(1 0 0) cubic strontium zirconium trioxide surface; band alignment in G0W0 (on r2SCAN's bands) (remark: about 1.3 eV more on a face of like energy; the crystal distorts in a learned potential); ionisation energy by G0W0 6.01 eV; electron affinity by G0W0 at the most stable face 0.49 eV
CaHgO2 (R-3m), (11-20) surface; G0W0@r2SCAN, with the vacuum from r2SCAN; ionisation energy by G0W0 6.43 eV; electron affinity by G0W0 1.99 eV
(0 1 0) wolframite indium orthotantalate surface (#13); band alignment in G0W0 (on r2SCAN's bands); ionisation energy by G0W0 8.38 eV; electron affinity by G0W0 2.64 eV; margin for making hydrogen at pH 7 by G0W0 1.39 eV; margin for making oxygen at pH 7 by G0W0 3.13 eV; limiting margin for splitting neutral water by G0W0 at the most stable face 1.39 eV
(0 1 0) orthorhombic SrCaGe surface (#62); band alignment in G0W0 (on r2SCAN's bands); ionisation energy by G0W0 3.57 eV; electron affinity by G0W0 2.57 eV
(0001) rhombohedral CaBi2Te4 surface (#166); band alignment in G0W0 (on r2SCAN's bands); ionisation energy by G0W0 5.61 eV; electron affinity by G0W0 4.46 eV; barrier for holes from silicon by G0W0 at the most stable face -0.32 eV; limiting barrier from silicon by G0W0 -0.32 eV; barrier for electrons from silicon by G0W0 at the most stable face 0.16 eV
(0 1 0) wurtzite-derived magnesium germanium nitride surface, atoms: as cut, against: GaN; G0W0@r2SCAN, with the vacuum from r2SCAN; ionisation energy by G0W0 7.02 eV; electron affinity by G0W0 2.39 eV
(1 1 -1) monoclinic ordered CdSiAs1.5P0.5 surface (#5); band alignment in G0W0 (on r2SCAN's bands); ionisation energy by G0W0 5.86 eV; electron affinity by G0W0 at the most stable face 3.97 eV
(1 1 0) tetragonal LiGaPo2 surface (#122); band alignment in G0W0 (on r2SCAN's bands); ionisation energy by G0W0 5.89 eV; electron affinity by G0W0 at the most stable face 4.21 eV
(0 0 1) tetragonal Bi2OTe2 surface (#129); band alignment in G0W0 (on r2SCAN's bands) (remark: the crystal distorts in a learned potential); ionisation energy by G0W0 5.71 eV; electron affinity by G0W0 4.86 eV; margin for making hydrogen at pH 7 by G0W0 -0.84 eV; margin for making oxygen at pH 7 by G0W0 0.46 eV; limiting margin for splitting neutral water by G0W0 at the most stable face -0.84 eV
(0 1 1) orthorhombic strontium gallium sulfide surface (#66); band alignment in G0W0 (on r2SCAN's bands); ionisation energy by G0W0 7.73 eV; electron affinity by G0W0 at the most stable face 3.18 eV
(0 0 1) orthorhombic CaGe2O5 surface (#64); band alignment in G0W0 (on r2SCAN's bands) (remark: the crystal distorts in a learned potential); ionisation energy by G0W0 7.96 eV; electron affinity by G0W0 at the most stable face 2.78 eV
(10-11) trigonal PbAs2O6 surface (#162); band alignment in G0W0 (on r2SCAN's bands); ionisation energy by G0W0 8.32 eV; electron affinity by G0W0 3.65 eV
(1 0 0) monoclinic ordered As2Te1.5Se1.5 surface (#8); band alignment in G0W0 (on r2SCAN's bands) (remark: from the mean of two unlike faces); ionisation energy by G0W0 5.25 eV; electron affinity by G0W0 at the most stable face 4.71 eV
(1 0 0) monoclinic ZnSbO2Cl surface (#11); band alignment in G0W0 (on r2SCAN's bands); ionisation energy by G0W0 8.46 eV; electron affinity by G0W0 at the most stable face 3.85 eV
(1 1 0) tetragonal KGaTe2 surface (#122); band alignment in G0W0 (on r2SCAN's bands) (remark: about 0.5 eV more on a face of like energy); ionisation energy by G0W0 5.56 eV; electron affinity by G0W0 3.04 eV; margin for making oxygen at pH 7 by G0W0 0.30 eV
(11-28) hexagonal Ba3(BO3)As surface (#194); band alignment in G0W0 (on r2SCAN's bands); ionisation energy by G0W0 3.88 eV; electron affinity by G0W0 0.96 eV
(0 1 0) orthorhombic ZrSnTe4 surface (#36); band alignment in G0W0 (on r2SCAN's bands); ionisation energy by G0W0 5.09 eV; electron affinity by G0W0 at the most stable face 4.42 eV
(3 1 2) tetragonal Zn4BeS5 surface (#82), against: water; band alignment in G0W0 (on r2SCAN's bands); ionisation energy by G0W0 7.46 eV; margin for making oxygen at pH 7 by G0W0 2.20 eV
GaAl2P3 (Cc), (010) surface; band alignment in G0W0 (on r2SCAN's bands); ionisation energy by G0W0 6.55 eV; electron affinity by G0W0 at the most stable face 3.97 eV
(1 1 0) tetragonal MgAl2GeN4 surface (#121); G0W0@r2SCAN, with the vacuum from r2SCAN (remark: from the mean of two faces 0.8 eV apart); ionisation energy by G0W0 7.37 eV; electron affinity by G0W0 1.99 eV
(1 0 0) orthorhombic ordered Cd0.2Zn0.8Se0.8S0.2 surface (#44); band alignment in G0W0 (on r2SCAN's bands); ionisation energy by G0W0 6.93 eV; electron affinity by G0W0 4.31 eV
(0001) rhombohedral HgAl2Se2 surface (#166); band alignment in G0W0 (on r2SCAN's bands) (remark: from the mean of two faces 0.3 eV apart); ionisation energy by G0W0 6.67 eV; electron affinity by G0W0 4.15 eV; barrier for holes from GaAs by G0W0 at the most stable face 0.93 eV; limiting barrier from GaAs by G0W0 0.01 eV; barrier for electrons from GaAs by G0W0 at the most stable face 0.01 eV
(0001) rhombohedral diantimony tritelluride surface; band alignment in G0W0 (on r2SCAN's bands); ionisation energy by G0W0 5.13 eV; electron affinity by G0W0 4.67 eV
(1 1 0) zinc-blende magnesium telluride surface; band alignment in G0W0 (on r2SCAN's bands); ionisation energy by G0W0 7.25 eV; electron affinity by G0W0 3.08 eV